formula, symmetry, case, method, ⁶⁹Ga quadrupole coupling constant [MHz], Voronoi spin population of the atom [electrons]
InGaZnO4, P2/m, "Li on Zn's site next to Mg on Zn's site, Ga and Zn ordered in rows, charge +1, spin 1, about Cs symmetry, nucleus: Ga with 5 O at 1.87 to 2.12 Å, 1.92 Å from the atom with the most spin, mean of 2 alike", DD-PBE0 on HSE06 geometries, 12.9, -0.011
monoclinic Ga2O3, -, "defect pair of silicon at the gallium position and titanium at the gallium position, charge +1, spin 1/2, on the Ga site with 4 O at a mean 1.84 Å and the Ga site with 6 O at a mean 2.00 Å, about Cs symmetry, nucleus: Ga with 6 O at 1.93 to 2.08 Å, 3.07 Å from the atom with the most spin, mean of 2 alike", r2SCAN on HSE06 geometries, -7.03, 0.011
wurtzite GaN, P63mc, "Al on Ga's site next to Be on Ga's site, charge 0, spin 1/2, about Cs symmetry, nucleus: Ga with 4 N at 1.94 to 1.95 Å, 4.39 Å from the atom with the most spin, mean of 2 alike", DD-PBE0 on HSE06 geometries, 2.00, 0.001